Simulation summary

HSE06+D3(BJ) run on C20H14N4 in P-1, no. 2, external pressure of 3 GPa finished: electron effective mass = 1.60 m_0
DFT (LDA) run on elpasolite Cs2NaYBr6 in Fm-3m, no. 225, (001)-plane biaxial strain: +1.6% finished: electron effective mass = 1.05 m_0
DFT-r2SCAN run on CaMgPH in R-3m, no. 166, (0001)-plane biaxial strain: -1% finished: electron effective mass = 0.52 m_0
DFT (LDA) run on PbBi2S4 in R-3m, no. 166 finished: electron effective mass = 0.16 m_0
DFT-r2SCAN run on Cd6S2SeTe3 in Cm, -2% biaxial strain in the (001) plane finished: electron effective mass = 0.10 m_0
rSCAN run on ZrSi2GeO8 in Cm, no. 8 finished: electron effective mass = 0.59 m_0
HLE17 run on HfZr2Se6 in P-31c, no. 163, (0001)-plane biaxial strain: -1% finished: electron effective mass = 0.56 m_0
mBJ run on Rb4ZnCdGeSn in Cm, no. 8 finished: electron effective mass = 0.80 m_0
HSE12s+SOC run on Al5PAs3Sb in Imm2, no. 44 (remark: doubtful) finished: electron effective mass = 0.35 m_0
DFT-PBEsol run on MgScInSiO6 in R3, no. 146, cell parameters taken from MgAlInSiO6 finished: electron effective mass = 0.45 m_0
r2SCAN+rVV10 run on C10H4N2S2 in P2_1/c, no. 14, (010)-plane biaxial strain: +2% finished: electron effective mass = 2.39 m_0
DFT-HSE06 run on LaYO2Te in I4mm, no. 107, -2.4% biaxial strain parallel to (001), zero out-of-plane strain finished: electron effective mass = 3.38 m_0
TASK run on KSeO4 in P-1, no. 2 finished: electron effective mass = 2.89 m_0
DFT-r2SCAN run on Ge3Si in C2/m, +0.5% uniaxial strain along [100] (remark: doubtful) finished: electron effective mass = 0.17 m_0
HLE16 run on NaInP in P-1 finished: electron effective mass = 0.24 m_0
N12 run on MgSe in R3m, no. 160 finished: electron effective mass = 0.20 m_0
DFT-PBEsol run on Hf2GeSiO8 in I-4, no. 82 finished: electron effective mass = 1.21 m_0
PBEsol+D3(BJ) run on hexagonal La2O3 in P-3m1, no. 164, [1-100], [0001] shear strain component = +1.5% (remark: doubtful) finished: electron effective mass = 1.25 m_0
DFT-PBEsol run on AsTlF6 in R-3, no. 148 finished: electron effective mass = 0.48 m_0
DFT-HSE06 run on YLuH2O2S2 in Pm, no. 6, (001)-plane biaxial strain: +1.2% finished: electron effective mass = 1.28 m_0
DFT-r2SCAN run on Rb2MgCdF6 in Fm-3m, +2% biaxial strain in the (001) plane, other dimensions held finished: electron effective mass = 0.55 m_0
rev-vdW-DF2 run on In2AlGaSe6 in R3m, +0.75% uniaxial strain along [11-20] finished: electron effective mass = 0.10 m_0
DFT-PBEsol run on Ca4Cd2As2BiSb in Cm, no. 8 finished: electron effective mass = 0.09 m_0
MVS run on Sr2Ca2SiGe in Imma, no. 74, (001)-plane biaxial strain: -3% finished: electron effective mass = 0.47 m_0